Computed values

We ran MACE-MPA-0+D3(BJ) (machine-learned potential) on YCrO3 (space group Pnma) (-1% biaxial strain in the (100) plane) (remark: not the ground state) and found that its volume per atom is 11.1 Å³/atom.